DFT results

Formula; Case; Method; Remark; lg of the substrate-to-substrate uptake rate ratio, Mo(110) divided by SiO2, T = 150 °C; lg of the substrate-to-substrate uptake rate ratio, Mo(110) divided by SiO2, T = 250 °C
pair of bare Mo(110) and, as its reference, amorphous SiO2 with 4.1 OH/nm²; "initial uptake of tricarbonyl(trimethylenemethane)ruthenium after the inhibitor butylphosphonic acid (100 Pa; a full layer wherever it stays), p_precursor = 10 Pa"; transition-state theory on optB88-vdW//r2SCAN+rVV10 (no better than guessing on published processes); "r2SCAN+rVV10 missed its lab check on sticking probabilities; first steps on ideal surfaces, not a film's selectivity; one patch of a glass that a learned potential made; the reference surface relaxed to a lower form; the slab has a lower form; this approach missed its lab check on selectivity; uptake on Mo(110) may be too low; uptake on SiO2 may be too high"; -72.3; -58.7